Computed values

Q: What does ωB97X-D3(BJ) give for the gas-phase ligand exchange Mo((CH3)3CN)2Cl2 + Si2H6 → MoH((CH3)3CN)2Cl + SiH3SiH2Cl?
A: The length of the new molybdenum–hydrogen bond in the first reaction product is 1.70 Å, the Mayer bond index for the Mo-H bond formed in the first product is 0.88, the Hirshfeld partial charge on the Mo atom of the first product is 0.64 e, the length of the new silicon–chlorine bond in the second reaction product is 2.06 Å, the Mayer bond order of the new Si-Cl bond in the second product is 1.11 and the Hirshfeld net atomic charge on the silicon atom at the site of reaction in the second product is 0.25 e.